An ultrathin sheet of WSSe (untwisted bilayer, S facing a hollow of the other layer) was studied in DFT (LDA), where its bilayer E_bind per unit area equals 0.190 J/m^2.